DFT results

Within r2SCAN with HSE06 band edges, Ag on Bi's site in Aurivillius-phase SrBi2Ta2O9 (Cmc21) (in the growth that favours it most, with chemical potentials relative to the elements of 0 eV for Ag and -1.73 eV for Bi) (remark: not checked against measurements) is found to have a formation energy with Fermi level at valence band top (charge +4) of -0.24 eV, a formation energy with Fermi level at valence band top (charge +3) of -0.35 eV, a formation energy with Fermi level at valence band top (charge +2) of 0.49 eV, a formation energy with Fermi level at valence band top (charge +1) of 2.17 eV, a formation energy with Fermi level at valence band top (charge 0) of 2.25 eV and a formation energy with Fermi level at valence band top (charge -1) of 3.99 eV. Si substituting for Al in Al$_2$SbAs (#115) (ordered phase of the alloy, optimal growth conditions for incorporation, chemical potentials of 0 eV (Si) and -0.48 eV (Al) relative to their elemental references) was studied in r2SCAN+rVV10 with HSE06 band edges (remark: not checked against measurements), where its formation energy with Fermi level at valence band top (charge +1) equals 0.02 eV and its formation energy with Fermi level in mid gap equals 0.69 eV. Within r2SCAN+rVV10 with HSE06 band edges, vanadium substituting for Ge in cristobalite-like GeSe$_2$ (#122) (at the chemical-potential limit giving the lowest formation energy, Δμ(V) = -2.57 eV, Δμ(Ge) = -0.89 eV (elemental references)) (remark: a lower state may be missing; the defect may not keep this charge in a larger cell; an unsure finite-size correction; not checked against measurements) is found to have a formation energy with Fermi level at valence band top (charge -4) of 9.47 eV. Ag substituting for Ta in LiNbO3-type TaLiO$_3$ (at the chemical-potential limit giving the lowest formation energy, Δμ(Ag) = 0 eV, Δμ(Ta) = -8.51 eV (elemental references)) was studied in r2SCAN with HSE06 band edges (remark: not checked against measurements), where its formation energy with Fermi level at valence band top (charge -2) equals 9.01 eV, its formation energy with Fermi level at valence band top (charge -3) equals 11.79 eV, its formation energy with Fermi level at valence band top (charge -4) equals 15.25 eV and its formation energy with Fermi level in mid gap equals 3.57 eV. Bi substituting for Zr in TiZrPb$_2$O$_6$ (#160) (at the chemical-potential limit giving the lowest formation energy, Δμ(Bi) = -1.58 eV, Δμ(Zr) = -9.04 eV (elemental references)) was studied in r2SCAN with HSE06 band edges (remark: not checked against measurements), where its formation energy with Fermi level at valence band top (charge +1) equals -0.17 eV and its formation energy with Fermi level at valence band top (charge -1) equals 2.54 eV. Zr substituting for Zn in Zn$_3$MgSe$_4$ (#215) (ordered phase of the alloy, optimal growth conditions for incorporation, chemical potentials of -1.49 eV (Zr) and -0.04 eV (Zn) relative to their elemental references) was studied in r2SCAN with HSE06 band edges (remark: not checked against measurements), where its formation energy with Fermi level at valence band top (charge +2) equals -1.40 eV, its formation energy with Fermi level at valence band top (charge +1) equals 0.06 eV, its formation energy with Fermi level at valence band top (charge 0) equals 2.46 eV, its formation energy with Fermi level at valence band top (charge -1) equals 5.50 eV and its formation energy with Fermi level in mid gap equals 1.24 eV. Cu substituting for Ti in tetragonal TiBaO$_3$ (at the chemical-potential limit giving the lowest formation energy, Δμ(Cu) = -0.47 eV, Δμ(Ti) = -8.88 eV (elemental references)) was studied in r2SCAN with HSE06 band edges (remark: the perfect host is probably unstable at 0 K; not checked against measurements), where its formation energy with Fermi level at valence band top (charge 0) equals 1.98 eV and its formation energy with Fermi level in mid gap equals 0.19 eV. K substituting for Mg in Zn$_7$MgSe$_8$ (#216) (ordered phase of the alloy, optimal growth conditions for incorporation, chemical potentials of -2.18 eV (K) and -2.81 eV (Mg) relative to their elemental references) was studied in r2SCAN with HSE06 band edges + a polaron self-interaction correction (remark: not converged with the cell's size; not checked against measurements), where its formation energy with Fermi level at valence band top (charge 0) equals 2.42 eV. Within hybrid DFT (HSE06), Ge on S's site in Zn4SeS3 (P-43m) (an ordered alloy, with the pure elements as reservoirs) (remark: not checked against measurements) is found to have a formation energy with Fermi level at valence band top (charge -2) of 8.88 eV. Within r2SCAN with HSE06 band edges, Ti on Cu's site in Cu2O (Pn-3m) (in the growth that favours it most, with chemical potentials relative to the elements of -6.86 eV for Ti and 0 eV for Cu) (remark: not checked against measurements) is found to have a formation energy with Fermi level at valence band top (charge 0) of 5.73 eV. Within hybrid DFT (HSE06), Fe at an interstitial site in ZrHfO$_4$ (#4) (chemically ordered alloy, elemental reservoirs (Δμ$_i$ = 0 for all species)) (remark: a lower state may be missing; an unsure finite-size correction; a hybrid suits this metal reservoir poorly; not checked against measurements) is found to have a formation energy with Fermi level at valence band top (charge +5) of -6.61 eV. Within hybrid DFT (HSE06), interstitial Ta in BN (F-43m) (with the pure elements as reservoirs) (remark: a lower state may be missing; not converged with the cell's size; the guest may have taken a host atom's site; a hybrid suits this metal reservoir poorly; not checked against measurements) is found to have a formation energy with Fermi level at valence band top (charge 0) of 19.21 eV. Au substituting for Al in Al$_7$BN$_8$ (#8) (ordered alloy, Wyckoff position 4b coordinated by 4 N atoms at 1.90 Å on average, in the growth limit that minimizes the defect formation energy, with Au and Al chemical potentials of 0 and -2.23 eV referenced to the pure elements) was studied in r2SCAN with HSE06 band edges (remark: the host itself is unstable; the chemical potentials are unsure; not converged with the cell's size; not checked against measurements), where its formation energy with Fermi level at valence band top (charge +2) equals 3.07 eV, its formation energy with Fermi level at valence band top (charge +1) equals 3.60 eV, its formation energy with Fermi level at valence band top (charge 0) equals 5.24 eV, its formation energy with Fermi level at valence band top (charge -1) equals 7.64 eV, its formation energy with Fermi level at valence band top (charge -2) equals 10.21 eV and its formation energy with Fermi level in mid gap equals 5.10 eV. Interstitial Fe in MgAl2O4 spinel (Fd-3m) (in the growth that favours it most, with chemical potentials relative to the elements of 0 eV for Fe) was studied in r2SCAN with HSE06 band edges (remark: a lower state may be missing; an unsure finite-size correction; not checked against measurements), where its formation energy with Fermi level at valence band top (charge +4) equals -5.12 eV and its formation energy with Fermi level at valence band top (charge +3) equals -4.84 eV. Within r2SCAN with HSE06 band edges, Mn at an interstitial site in AlGa$_3$P$_4$ (#215) (chemically ordered alloy, growth conditions giving the lowest formation energy, Δμ(Mn) = -0.48 eV with respect to elemental Mn) (remark: a lower state may be missing; the defect may not keep this charge in a larger cell; not checked against measurements) is found to have a formation energy with Fermi level at valence band top (charge -1) of 5.60 eV and a formation energy with Fermi level at valence band top (charge -2) of 8.24 eV. Within r2SCAN+rVV10 with HSE06 band edges, Mn substituting for Mo in 2H-MoSe$_2$ (at the chemical-potential limit giving the lowest formation energy, Δμ(Mn) = -1.79 eV, Δμ(Mo) = -1.88 eV (elemental references)) (remark: not checked against measurements) is found to have a formation energy with Fermi level at valence band top (charge 0) of 1.59 eV, a formation energy with Fermi level at valence band top (charge -1) of 2.44 eV and a formation energy with Fermi level at valence band top (charge -2) of 3.74 eV. Ir substituting for Zn in inverse spinel SnZn$_2$O$_4$ (#91) (at the 4a Wyckoff position, CN = 6 (O), d$_{avg}$ = 2.13 Å, growth conditions most favourable for incorporation, Δμ(Ir) = 0 eV, Δμ(Zn) = -1.86 eV, zero = pure element) was studied in r2SCAN with HSE06 band edges (remark: an unsure finite-size correction; not checked against measurements), where its formation energy with Fermi level at valence band top (charge +3) equals -3.76 eV. Within r2SCAN with HSE06 band edges + a polaron self-interaction correction, Ga substituting for Dy in cubic Dy$_2$O$_3$ (at the 8a Wyckoff position, CN = 6 (O), d$_{avg}$ = 2.28 Å, growth conditions most favourable for incorporation, Δμ(Ga) = -3.89 eV, Δμ(Dy) = -7.83 eV, zero = pure element) (remark: the guest's 4f shell is frozen; not checked against measurements) is found to have a formation energy with Fermi level at valence band top (charge +1) of 0.75 eV. Nb on Zr's site in monoclinic ZrO2 (P21/c) (in the growth that favours it most, with chemical potentials relative to the elements of -0.77 eV for Nb and -3.63 eV for Zr) was studied in r2SCAN with HSE06 band edges (remark: not checked against measurements), where its formation energy with Fermi level at valence band top (charge -3) equals 15.73 eV. Br substituting for Te in 2H-MoTe$_2$ (#194) (at the chemical-potential limit giving the lowest formation energy, Δμ(Br) = -1.08 eV, Δμ(Te) = -0.35 eV (elemental references)) was studied in r2SCAN+rVV10 with HSE06 band edges (remark: not checked against measurements), where its formation energy with Fermi level at valence band top (charge +1) equals 0.39 eV, its formation energy with Fermi level at valence band top (charge 0) equals 1.40 eV, its formation energy with Fermi level at valence band top (charge -1) equals 2.63 eV and its formation energy with Fermi level in mid gap equals 0.99 eV. C at an interstitial site in α-As$_2$Te$_3$ (best-case growth conditions for incorporation, μ_C = 0 eV with the elemental standard state as zero) was studied in r2SCAN+rVV10 with HSE06 band edges (remark: a lower state may be missing; not checked against measurements), where its formation energy with Fermi level at valence band top (charge -1) equals 3.96 eV and its formation energy with Fermi level at valence band top (charge -2) equals 4.32 eV. Within r2SCAN+rVV10 with HSE06 band edges, Bi substituting for Se in gamma-InSe (at the 3a Wyckoff position, CN = 3 (In), d$_{avg}$ = 2.65 Å, growth conditions most favourable for incorporation, Δμ(Bi) = -0.08 eV, Δμ(Se) = -1.31 eV, zero = pure element) (remark: not checked against measurements) is found to have a formation energy with Fermi level at valence band top (charge 0) of 1.25 eV, a formation energy with Fermi level at valence band top (charge -1) of 1.36 eV and a formation energy with Fermi level in mid gap of 0.78 eV. Pd at an interstitial site in hexagonal InN (Pd chemical potential of -1.53 eV relative to its elemental reference) was studied in r2SCAN with HSE06 band edges (remark: an unsure finite-size correction; a lower state may be missing; the defect may not keep this charge in a larger cell; not checked against measurements), where its formation energy with Fermi level at valence band top (charge +4) equals 4.17 eV and its formation energy with Fermi level at valence band top (charge +3) equals 3.71 eV. Within r2SCAN+rVV10 with HSE06 band edges, Te substituting for S in wurtzite CdS (at the chemical-potential limit giving the lowest formation energy, Δμ(Te) = 0 eV, Δμ(S) = -0.54 eV (elemental references)) (remark: the defect may not keep this charge in a larger cell; not checked against measurements) is found to have a formation energy with Fermi level at valence band top (charge +1) of 0.38 eV.